| Crystal | Symmetry | Functional | Frequency of the most intense IR-active phonon [cm^-1] | I_IR of the strongest band [km/mol] | sum of IR intensities [km/mol] | Frequency of the highest polar LO mode [cm^-1] |
|---|---|---|---|---|---|---|
| Zn2GeS4 | I-42m | r²SCAN | 302 | 829 | 1922 | 412 |
| Ba2Mg(BO3)2 | R-3m | r²SCAN | 1228 | 4477 | 7830 | 1330 |
| Mn(H2PO4)2·4H2O | P-1 | r2SCAN+U+rVV10 and HSE06 | 2786 | 6035 | 31706 | 3769 |
| Ga2BaTeO6 | C2/c | r²SCAN | 331 | 1397 | 6869 | 796 |
| matlockite-type SrClF | P4/nmm | r²SCAN | 230 | 252 | 601 | 376 |
| SnZn2GeN4 | I-4 | r²SCAN | 549 | 2316 | 7129 | 756 |
| PtAgPS2 | Cmc21 | r²SCAN | 280 | 300 | 1321 | 520 |
| C6H8AgIN2 | P-1 | r2SCAN+rVV10 and r2SCAN | 3290 | 636 | 1966 | 3502 |
| 3R-RhCuO2 | - | r²SCAN | 569 | 1204 | 1489 | 720 |
| C16H12NiO12 | P-1 | r2SCAN+rVV10 and HSE06 | 3187 | 4685 | 26844 | 3613 |
| tetragonal perovskite CoBiO3 | - | r2SCAN+U and HSE06 | 405 | 1705 | 4142 | 772 |
| TaAlO4 | Pnc2 | r²SCAN | 330 | 1177 | 7038 | 888 |
| Al(OH)2Br·2H2O | C2/c | r2SCAN+rVV10 and r2SCAN | 3493 | 2642 | 10808 | 3756 |
| BaSO4 | Pnma | r²SCAN | 1055 | 852 | 3292 | 1236 |
| TiV3O8 | Cc | r2SCAN+U and HSE06 | 520 | 3504 | 19227 | 981 |
| SrHfP2O8 | C2/c | r²SCAN | 940 | 2666 | 10396 | 1205 |
| β-TeO3 | - | r²SCAN | 762 | 1157 | 3524 | 873 |
| Li2B6O9F2 | Cc | r²SCAN | 1386 | 1377 | 15120 | 1576 |
| Hf2N2S | P-3m1 | r²SCAN | 524 | 4352 | 7058 | 696 |
| Ni2CaO4 | P2/c | r2SCAN+U and HSE06 | 536 | 422 | 3544 | 687 |
| Ho2O2(SO4) | C2/c | r²SCAN | 1050 | 961 | 6483 | 1244 |
| Ba3AlO4F | Pnma | r²SCAN | 752 | 751 | 4946 | 807 |
| BaV2(P2O7)2 | P-1 | r2SCAN+U and HSE06 | 1069 | 2813 | 18949 | 1280 |
| La4N2TeSe2 | C2/m | r2SCAN+rVV10 and r2SCAN | 436 | 3108 | 8716 | 571 |